{"formula": "Y₃Sc₄N₇", "sg": "Cm, #8", "xc": "PET-OMAD-S (machine-learned potential)", "ΔEf [eV atom⁻¹]": -1.95}
{"formula": "Ba₂CaNb₃O₉", "sg": "Cmmm, #65", "xc": "PET-OMAD-S (machine-learned potential)", "V/N [A^3/atom]": 13.3}
{"formula": "cadmium (Cd)", "sg": "I4/mmm, #139", "xc": "PBEsol", "average DOS within approximately ±0.2 eV of the Fermi level [states/eV per atom]": 0.298, "average band velocity magnitude at EF [10⁵ m/s]": 14.50, "stiffness matrix element C11 [GPa]": 56.18, "stiffness matrix element C12 [GPa]": 56.75, "stiffness matrix element C13 [GPa]": 44.54, "stiffness matrix element C33 [GPa]": 144.0}
{"formula": "GaAl₂As₃", "sg": "P3m1, #156", "xc": "RPBE", "incompressibility [GPa]": 62}